- Ti4N3(11-20) surface (space group R-3m, rhombohedral), 5.9 Å film: r2SCAN meta-GGA mean nearest-neighbor separation 1.980 angstrom, extent of the slab's atomic coordinates along the surface normal 4.418 angstrom, shortest interatomic distance 1.887 angstrom
- Zr2Ti3C5 (space group Immm), Sc substituting for Ti (site 2 of 2), 1 in 15: r2SCAN+SOC density of electronic states g(E) within roughly 0.4 eV on either side of the Fermi level 0.151 states/eV per atom
- CrPd2Au6(001) surface (space group C2/m, monoclinic), 12.1 Å film: DFT-LDA (remark: not the ground state) magnetization M 0.43 μB per atom
- CaLaAl2Si2 (space group P-3m1, trigonal): r2SCAN meta-GGA density of electronic states g(E) within roughly 0.4 eV on either side of the Fermi level 0.400 states/eV per atom
- ZrSnS4 (space group Cm, monoclinic), sheet, 2 layers: r2SCAN+SOC electron affinity χ 6.23 eV
- Pd6Au5Al(001) surface (space group Immm, orthorhombic), 12.4 Å film: GGA-PBEsol surface formation energy 1.42 J/m²
- NbW3 (space group Fm-3m, cubic): PET-OMAD-S (machine-learned potential) V/N 16.1 Å^3/atom
- CoNi3Cu2 (space group P4mm), (110) surface, 3.5 Å film: GGA-PBEsol surface formation energy 2.40 J/m²
- ZrTa2Si2 (space group P4/mbm, tetragonal), Ti-on-Zr substitution (Ti_Zr), 1 in 6: SCAN+rVV10 density of electronic states g(E) within roughly 0.4 eV on either side of the Fermi level 0.303 states/eV per atom
- Ca2HgBr6 (space group C2/m), neutral Br interstitial, 27-atom cell: HSE06+D3(BJ) (remark: doubtful: a missing or small moment may come from starting with too little spin, or none) theoretical largest spacing between adjacent energy levels near the Fermi level 1.312 eV, theoretical energy gap between occupied and unoccupied states 0.000 eV
- Ag2TlAsS4(001) surface (space group I222, orthorhombic), 12.1 Å film: GGA-PBEsol E_vac − E_VBM 5.20 eV
- YFeAl4(001) surface (space group Pmma, orthorhombic), 13.3 Å film: mBEEF density of electronic states g(E) within roughly 0.2 eV on either side of the Fermi level 0.528 states/eV per atom
- Ti2NbIn(001) surface (space group Cmcm, orthorhombic), 7.1 Å film: HSE12s theoretical band-gap energy 0.00 eV
- SiO2 (space group C2/m): GW (G₀W₀@r2SCAN) theoretical largest spacing between adjacent energy levels near the Fermi level 8.986 eV, theoretical energy gap between occupied and unoccupied states 8.986 eV; vs experiment: SiO2 (phase not stated): band gap = 9.2 eV
- TiAl6 (space group C2/m, monoclinic), neutral vacancy on the Ti sublattice (V_Ti), 56-atom cell: HISS density of electronic states g(E) within roughly 0.4 eV on either side of the Fermi level 0.428 states/eV per atom
- α-gallium oxide(11-20) surface, 7.5 Å film: r2SCAN meta-GGA surface formation energy 1.66 J/m²
- P2WO8 (space group C2/m, monoclinic): HSE03 theoretical largest spacing between adjacent energy levels near the Fermi level 3.360 eV, theoretical energy gap between occupied and unoccupied states 3.360 eV
- PdSnTe4 (space group P2/m, monoclinic): MS0 density of electronic states g(E) within roughly 0.4 eV on either side of the Fermi level 0.441 states/eV per atom
- B2 cobalt monosilicide, In-on-Co substitution (In_Co), 12.5% In: r2SCAN-L (remark: doubtful) M_tot per cell 2.56 μB
- Ba2CaBiO6 (space group R-3, rhombohedral), neutral vacancy on the Ba sublattice (V_Ba), 30-atom cell, from the pure elements: r2SCAN meta-GGA defect formation energy 10.49 eV
- Cu3Sn(100) surface (space group I4/mmm, tetragonal), 7.7 Å film: GGA-PBEsol surface formation energy 1.23 J/m²
- Ti3MoC4 (space group I4/mmm, tetragonal): GGA-PBEsol density of electronic states g(E) within roughly 0.2 eV on either side of the Fermi level 0.295 states/eV per atom, arithmetic mean of the Voigt and Reuss shear moduli 218.8 GPa, Young's modulus (Voigt–Reuss–Hill average) 526.9 GPa, c11 650.6 GPa, c12 128.2 GPa, c13 120.0 GPa
- Y3IrPd2Al3 (space group P-62m, hexagonal): PET-OMAD-S (machine-learned potential) ΔEf -0.90 eV per atom
- Pb2SSe (space group P4/mmm, tetragonal), neutral vacancy on the S sublattice (V_S), 32-atom cell, from the pure elements: DFT-LDA defect formation energy 2.32 eV
- K2Sb2SeTe3 (space group P1, triclinic), neutral H interstitial (H_i), 32-atom cell, from the pure elements: MS1 (remark: doubtful: it includes the strain energy of another functional's geometry) defect formation energy 0.98 eV
- Cs2PdH2 (space group Pnnm, orthorhombic): DFT-LDA directionally averaged hole effective mass (harmonic mean) 1.599 mₑ
- VSn3SSe7 (space group Cm), sheet, 1 layer: rVV10 mean nearest-neighbor separation 2.621 angstrom, distance between the outermost atomic planes 3.707 angstrom, lattice parameter a 3.760 angstrom, length of lattice vector b 13.36 angstrom
- SiSn(100) surface (space group C2, monoclinic), 3.8 Å film, hydrogen-capped: GGA-PBEsol theoretical band-gap energy 3.03 eV
- La3PbC (space group Pm-3m, cubic), neutral vacancy on the Pb sublattice (V_Pb), 40-atom cell, from the pure elements: DFT-LDA defect formation energy 3.88 eV
- ZnSiCS (space group P3m1, trigonal): HSE06 hybrid DFT theoretical band-gap energy 2.35 eV
- Hf2Ti2BiSb (space group I4mm, tetragonal), Cd-on-Sb substitution (Cd_Sb), 1 in 5: HSE06 hybrid DFT (remark: doubtful: it includes the strain energy of another functional's geometry) substitution energy E_sub 2.37 eV
- Mg2SeTe(11-20) surface (space group P3m1, trigonal), 6.6 Å film: HSE06 hybrid DFT theoretical minimum direct band gap 3.458 eV